Calculated properties

## tantalum selenide (Ta5Se8) [R3m]
r²SCAN+rVV10 results
volume: 20.6 Å³ per atom

## SrNiAl4Si2 [R-3m]
r²SCAN results
volume: 19.6 Å³ per atom

## calcium lanthanum nitride (Ca2LaN2) [R-3m], (0001)-oriented surface
r²SCAN+rVV10 results
surface energy: 0.54 J/m²

## Bi2(SeO3)2(SeO4) [C2/c]
G0W0 from r²SCAN (with r²SCAN's spin-orbit coupling added) results
computed least direct gap by G0W0 with spin-orbit coupling: 5.48 eV
computed excess of the least direct gap over the band gap by G0W0 with spin-orbit coupling: 0.06 eV

## lanthanum niobium oxide (LaNb3O6) [P6322]
r²SCAN results
net moment: 0.00 μB per atom

## Ag2Pb2Te2S [R-3m]
r²SCAN+rVV10 results
bulk modulus: 54 GPa

## CdSb2 [P21/c]
r²SCAN+rVV10 results
net moment: 0.00 μB per atom

## potassium copper osmium oxide (K2CuOsO6) [I4/mmm]
r²SCAN+U results
volume: 12.7 Å³ per atom